Calculated properties

When the SiH2/Ir(211) adsorption system is calculated with rev-vdW-DF2 (remark: this method missed its lab check; some starts fell apart, so it may be short-lived), the formation energy w.r.t. SiH4(g) + H2(g) is -1.90 eV.